rhombohedral AgLiF2 (space group R-3m, No. 166), -3% [1-100] uniaxial strain, lateral dimensions fixed
functional: PBE+D3(BJ)
theoretical band gap: 1.80 eV

W2S3Se (space group P-6m2)
functional: PBE+D3(BJ)
unit cell dimension a: 3.183 Å
c: 24.60 Å
mass density: 8.350 g/cm3
average distance from each atom to its closest neighbor: 2.440 Å